Simulation summary

At the B3LYP-D4/C-PCM with 12 explicit outer waters level, [Sc(C2H7O7P2)(H2O)6]²⁺ dissolved in water (square antiprismatic, singlet, ligand bound by 2 phosphoryl O, protonated at alcohol O and phosphoryl O ×3; ligand, in any protonation state: 1-hydroxyethane-1,1-diphosphonate) shows a mean bond length from Sc to the ligand's phosphoryl O of 2.143 Å, a mean bond length from Sc to water of 2.286 Å, a number of hydrogen bonds donated to the outer waters of 12 and a number of hydrogen bonds accepted from the outer waters of 6.